First-principles data

Formula, System, Theory, Remark, "E_sol (α-cristobalite in, m-HfO2 out) [eV per Si]", E_vac offset change vs. undoped film (dopant-side face − far face) [eV]
"freestanding Hf0.5Zr0.5O2 membrane with (-111) faces and 6 cation layers, derived from the monoclinic P21/c polymorph", "Hf and Zr in alternate planes, 2×1 cell, bare, doped with 1 Si for Hf per 88 Å² cell, dopants in the outermost cation layer", PBEsol on r²SCAN+rVV10 geometries, not checked against measurements, 0.857, 0.41